First-principles data

1. Nd2SiS (0 0 1) (space group I4_1/amd): r2SCAN ΔE_ads of undissociated CH4 at the r²SCAN level -0.15 eV
2. zincblende ZnPo (1 1 0): r2SCAN ΔE_ads of undissociated CH4 at the r²SCAN level -0.08 eV
3. BaCuGa2 (0 1 0) (space group Cmcm): r2SCAN ΔE_ads of undissociated CH4 at the r²SCAN level -0.13 eV
4. SmZn2Ga2 (0 0 1) (space group I4/mmm): r2SCAN ΔE_ads of undissociated CH4 at the r²SCAN level -0.26 eV